According to DFT-r2SCAN, CuZn2AlSe4 (I-42m, tetragonal) has a heat of formation of -0.8 eV/atom.
At the DFT-r2SCAN level, TlHfF5 (P21/c, monoclinic) shows a heat of formation of -3.5 eV/atom.